Benchmark for hexagonal Na2CO3

Lattice constant a. Experiment gives 5.22 Å (α, Na2SO4(I) type, high-temperature hexagonal phase). Calculations give 5.218 Å with HSE06 hybrid DFT, 5.217 Å with r2SCAN meta-GGA and 5.273 Å with DFT (PBE).

Lattice constant c. Experiment gives 6.75 Å (α, Na2SO4(I) type, high-temperature hexagonal phase). Calculations give 6.281 Å with HSE06 hybrid DFT, 6.344 Å with DFT (PBE) and 6.096 Å with r2SCAN meta-GGA.